Y4Te3Se [P-3m1] / r2SCAN+rVV10 / density 6.14 g/cm³ / energy above the lowest-energy combination of other phases 5 meV per atom / energy of cohesion 5.14 eV atom⁻¹ / N(E$_{F}$) 0.32 per eV per atom